DFT results

Q: What does r2SCAN+rVV10 give for Mg-substituted Pbca Hf<sub>0.5</sub>Zr<sub>0.5</sub>O<sub>2</sub> (antipolar orthorhombic), Mg/(all cations) = 3.12%, compensating O vacancy site fraction = 1.56% (relaxed lattice parameters and positions (zero stress), one Zr<sub>16</sub>Hf<sub>15</sub>MgO<sub>63</sub> SQS, no configurational averaging) (remark: not checked against measurements)?
A: The shortest lattice parameter of the pseudocubic cell is 5.011 Å, the intermediate-length cell edge in the pseudocubic setting is 5.078 Å and the longest pseudocubic lattice parameter is 5.232 Å.

Q: What does scalar-relativistic r2SCAN give for a neutral Hf atom interacting with a neutral Ir atom in vacuum (energetically most favorable electronic state identified)?
A: The highest occupied orbital eigenvalue ε<sub>H</sub> at 1.6 Å is -3.62 eV, the highest occupied orbital eigenvalue ε<sub>H</sub> at 1.8 Å is -3.82 eV and the highest occupied orbital eigenvalue ε<sub>H</sub> at 2 Å is -4.06 eV.

Q: What does ωB97M-V//ωB97X-D3(BJ) give for the gas-phase dissociation In(C5Me5)Me⁻ (rearranged) → In(C5Me5)⁻ + CH3 (remark: not checked against measurements; a structure keeps a stray imaginary mode)?
A: The dissociation energy (T = 0 K) is 2.27 eV.

Task: estimate the CCSD(T)//ωB97X-D3(BJ) result for the electron-attachment-induced fragmentation of vapor-phase GeF<sub>3</sub>(NH<sub>2</sub>) into GeF<sub>2</sub>(NH<sub>2</sub>)⁻ and neutral F (remark: not checked against measurements).
Answer: 0 K thermochemical limit for the reaction 2.67 eV